Computed values

clean Si(100) surface with the p(2×2) buckled-dimer reconstruction, recoil ejection of Si from the surface, kick 25° from the outward normal at a random open azimuth to the Si atom, which has 3 Si-Si bonds to the surface and is outermost, 1.18 nm² cell at 0 K, one trajectory after a recoil of 9.555 eV by r2SCAN molecular dynamics => normal component of the Si kinetic energy after 79.77 fs 0.77 eV, normal component of the Si kinetic energy after 104.48 fs 0.44 eV
rearranged NH2/NH-functionalized a-Si3N4 surface, recoil ejection of Si from the surface, kick along the outward normal to the Si atom, which has 4 Si-N bonds to the surface and lies 3.29 Å below the highest atom, 1.16 nm² cell at 0 K, one trajectory after a recoil of 19.35 eV by r2SCAN molecular dynamics (remark: a learned potential made the glass) => normal component of the Si kinetic energy after 4.81 fs 15.77 eV, normal component of the Si kinetic energy after 10.4 fs 11.25 eV, normal component of the Si kinetic energy after 16.51 fs 9.92 eV, normal component of the Si kinetic energy after 21.97 fs 8.63 eV, normal component of the Si kinetic energy after 29.17 fs 6.58 eV, normal component of the Si kinetic energy after 37.57 fs 4.55 eV